Simulation summary

With r²SCAN ΔSCF, we obtain for a sodium atom occupying a cadmium lattice site in zincblende cadmium telluride (F-43m) (charge -1, atom: Cd with 4 Te at 2.79 to 2.86 Å, 4.7 Å from the defect) (remark: such values missed their lab check, which had only other elements) a Cd 3d core-level shift relative to the perfect crystal of -0.30 eV, an initial-state term of ΔEB(Cd 3d) (defective minus perfect crystal) of -0.31 eV and a final-state relaxation contribution to the Cd 3d BE shift from the perfect-lattice value of 0.01 eV.